Calculated properties

At the PBEsol on r²SCAN+rVV10 geometries level, a free-standing (111) film of 5 cation layers cut from rhombohedral (R3) HfO2 (indexed on a 5.1 × 5.1 × 5.1 Å cell, 1×2 cell, with 1 × (O²⁻ added on the positive face and O²⁻ taken off on the negative face) per 88 Å² cell, faces named by its polarization as cut) (remark: not checked against measurements; the film left that phase as it relaxed, and what it became depends on the search; rough, as the bare film leaves this phase) shows a ΔE per added surface charge pair vs. the bare slab (ΔE < 0 is favorable) of -1.006 eV. At the PBEsol on r²SCAN+rVV10 geometries level, an unsupported 6-cation-layer (001) slab cleaved from ferroelectric o-ZrO2 (Pca21) (polar axis: c, biaxial strain: -1.5%, adsorbates per 26 Å² cell: 1 OH⁻ (positive face) + 1 H⁺ (negative face)) (remark: not checked against measurements; rough, as the bare film leaves this phase) shows an energy of reaction of the pristine film with H2O, per charge pair formed on its faces (negative if exothermic) of -1.049 eV. According to LDA on r²SCAN+rVV10 geometries, an unsupported 8-cation-layer (011) slab cleaved from ferroelectric o-Hf0.5Zr0.5O2 (Pca21) (polar axis: c, ordering: alternate Hf/Zr planes, positive-face adsorbate: F⁻, negative-face adsorbate: H⁺, coverage: 1 of each per 37 Å² cell) (remark: not checked against measurements; rough, as the bare film leaves this phase) has an energy of reaction of the pristine film with HF, per charge pair formed on its faces (negative if exothermic) of -1.849 eV.